Calculated properties

PET-OMAD-S (machine-learned potential) run on SnSi5 (space group #156) finished: Voigt–Reuss–Hill shear modulus = 37.98 GPa, polycrystalline Young's modulus (Hill) = 97.59 GPa, elastic stiffness c11 = 132.4 GPa, elastic stiffness c12 = 49.38 GPa, elastic stiffness c13 = 42.80 GPa, elastic stiffness c33 = 145.4 GPa
DFT-PBEsol run on scheelite-type KTcO4 (space group I41/a) finished: Voigt–Reuss–Hill shear modulus = 11.78 GPa, polycrystalline Young's modulus (Hill) = 30.07 GPa, elastic stiffness c11 = 35.67 GPa, elastic stiffness c12 = 16.24 GPa, elastic stiffness c13 = 15.65 GPa
PET-OMat-S (machine-learned potential) run on In4BAs3Sb2 (space group #8) finished: Voigt–Reuss–Hill shear modulus = 26.67 GPa, polycrystalline Young's modulus (Hill) = 68.00 GPa, Hill-averaged Poisson ratio = 0.275, empirical Vickers hardness estimate = 4.026 GPa, vL (polycrystal) = 3.947 km/s, transverse acoustic velocity vT in polycrystalline form = 2.199 km/s
DFT-PBEsol run on SrAg2GeS4 (space group #23) finished: Voigt–Reuss–Hill shear modulus = 18.00 GPa, polycrystalline Young's modulus (Hill) = 48.31 GPa, Hill-averaged Poisson ratio = 0.342, vL (polycrystal) = 3.947 km/s, transverse acoustic velocity vT in polycrystalline form = 1.933 km/s
MACE-MPA-0 (machine-learned potential) run on HfZrPtN (space group #187) finished: Voigt–Reuss–Hill shear modulus = 52.94 GPa, polycrystalline Young's modulus (Hill) = 142.9 GPa, elastic stiffness c11 = 209.7 GPa, elastic stiffness c12 = 111.3 GPa, elastic stiffness c13 = 137.2 GPa, elastic stiffness c33 = 246.1 GPa
PET-OMat-S (machine-learned potential) run on VZn5 (space group Cmmm) finished: Voigt–Reuss–Hill shear modulus = 45.66 GPa, polycrystalline Young's modulus (Hill) = 118.1 GPa, Hill-averaged Poisson ratio = 0.293, vL (polycrystal) = 4.622 km/s, transverse acoustic velocity vT in polycrystalline form = 2.501 km/s, Debye temperature from elastic constants = 342.1 K
PET-OMat-S (machine-learned potential) run on Fe2Zn2OS3 (space group C222) finished: Voigt–Reuss–Hill shear modulus = 14.02 GPa, polycrystalline Young's modulus (Hill) = 39.82 GPa, highest zone-center phonon frequency of the computed cell = 407.1 1/cm, Hill-averaged Poisson ratio = 0.420, vL (polycrystal) = 4.751 km/s, transverse acoustic velocity vT in polycrystalline form = 1.761 km/s
PET-OMat-S (machine-learned potential) run on CdHg2SSe2 (space group Cmc21) finished: Voigt–Reuss–Hill shear modulus = 14.96 GPa, polycrystalline Young's modulus (Hill) = 40.40 GPa, Hill-averaged Poisson ratio = 0.351, vL (polycrystal) = 3.123 km/s, transverse acoustic velocity vT in polycrystalline form = 1.498 km/s, Debye temperature from elastic constants = 162.8 K